DFT results

ordered Hf$_{0.5}$Zr$_{0.5}$O$_2$ in P$\bar{4}$m2, -3% (001) biaxial strain
functional: DFT-PBEsol
unit-cell edge length a: 3.462 Å
c: 5.233 Å
ρ: 8.834 g/cm3
mean NN distance: 2.037 Å
shortest Hf–X distance (X in the first shell): 2.031 Å
longest Hf–neighbour distance in the first coordination sphere: 2.031 Å

RbGd$_2$Si$_4$ in Ima2
functional: PBE+U
unit-cell edge length a: 9.722 Å
b-axis lattice constant: 18.17 Å
c: 8.074 Å

Rb$_2$CrGe$_3$O$_9$ in R3
functional: PBE+U
unit-cell edge length a: 10.36 Å
c: 16.08 Å

MgHgSe2 in P3m1
functional: DFT-PBEsol
unit-cell edge length a: 4.283 Å
c: 6.901 Å
ρ: 5.800 g/cm3
mean NN distance: 2.597 Å

Au$_2$CuIn in P4/mmm, +3% (001) biaxial strain
functional: DFT-PBE
unit-cell edge length a: 4.346 Å
c: 3.753 Å
ρ: 13.40 g/cm3
mean NN distance: 2.871 Å
shortest Cu–X distance (X in the first shell): 2.871 Å
longest Cu–neighbour distance in the first coordination sphere: 3.073 Å

Si$_4$C$_3$Ge in Pm, -2% (001) biaxial strain
functional: DFT-PBEsol
unit-cell edge length a: 5.300 Å
b-axis lattice constant: 3.123 Å
c: 5.882 Å
ρ: 3.769 g/cm3
mean NN distance: 1.932 Å
shortest Si–X distance (X in the first shell): 1.843 Å

CrBSnO$_5$ in P3$_1$21
functional: PBE+U
unit-cell edge length a: 7.220 Å
c: 7.065 Å

Fe$_4$N in Pm$\bar{3}$m, ISPIN = 1
functional: DFT-PBEsol
unit-cell edge length a: 3.627 Å
ρ: 8.261 g/cm3
mean NN distance: 1.964 Å
measured: Fe4N (cubic, Fe4N type, Pm-3m): a = 3.788 Å (5.69% N); Fe4N (roaldite, γ', Pm-3m): density 7.21 g/cm³

ZrMoN$_2$ in R$\bar{3}$m, +1.5% (0001) biaxial strain
functional: DFT-PBEsol
unit-cell edge length a: 3.212 Å
c: 14.66 Å
ρ: 8.184 g/cm3
mean NN distance: 2.215 Å
shortest Mo–X distance (X in the first shell): 2.210 Å
longest Mo–neighbour distance in the first coordination sphere: 2.210 Å

GeSb$_2$S$_2$Te$_2$ in R3m, +2% (0001) biaxial strain
functional: rVV10
unit-cell edge length a: 4.223 Å
c: 39.16 Å
ρ: 5.235 g/cm3
mean NN distance: 2.888 Å
shortest Sb–X distance (X in the first shell): 2.935 Å
longest Sb–neighbour distance in the first coordination sphere: 3.042 Å

SiCO$_4$ in P2, +3% (001) biaxial strain
functional: DFT-PBEsol
unit-cell edge length a: 5.100 Å
b-axis lattice constant: 4.509 Å
c: 7.807 Å
ρ: 2.889 g/cm3
mean NN distance: 1.446 Å
shortest Si–X distance (X in the first shell): 1.609 Å

Ca$_2$PdVO$_5$ in P$\bar{1}$
functional: PBE+U
unit-cell edge length a: 5.304 Å
b-axis lattice constant: 5.476 Å
c: 8.372 Å

TaVN$_2$ in P$\bar{6}$
functional: DFT-PBE
unit-cell edge length a: 5.085 Å
c: 5.642 Å
ρ: 10.25 g/cm3
mean NN distance: 2.018 Å

ZnFe$_2$Al$_2$O$_7$ in C2/c
functional: PBE+U
unit-cell edge length a: 13.10 Å
b-axis lattice constant: 9.466 Å
c: 5.255 Å
cell angle beta (conventional cell): 110.2 degrees

TaWTiN$_3$ in P$\bar{6}$
functional: DFT-PBEsol
unit-cell edge length a: 5.096 Å
c: 2.818 Å
ρ: 11.91 g/cm3
mean NN distance: 2.046 Å

Fe in I4/mmm, -1.2% (110) biaxial strain
functional: DFT-PBE
unit-cell edge length a: 2.420 Å
c: 3.636 Å
ρ: 8.711 g/cm3
mean NN distance: 2.420 Å
shortest Fe–X distance (X in the first shell): 2.420 Å
longest Fe–neighbour distance in the first coordination sphere: 2.511 Å
measured: unstrained Fe (Im-3m): density 7.86 g/cm³ (pure)